[r²SCAN with spin–orbit coupling] hexagonal AlMgY [P-62m, #189], holes (remark: The undoped crystal's own electrons and holes change the coefficient by 10 μV/K or more up to 10²¹ per cm³ at 300 K, up to 10²¹ at 600 K and up to 10²¹ at 900 K, and the second set's often at heavier doping and lower temperature too. Those values, of which some even have their sign reversed, hang on the overlap, and on giving electrons and holes the same relaxation time. r2SCAN can close a real gap. HSE06 gives these bands no gap): Seebeck coefficient at 900 K (doping 1e+18 per cm³) = -24 μV/K, Seebeck coefficient at 900 K (doping 1e+19 per cm³) = -24 μV/K, Seebeck coefficient at 900 K (doping 1e+20 per cm³) = -20 μV/K, Seebeck coefficient at 900 K (doping 1e+21 per cm³) = 24 μV/K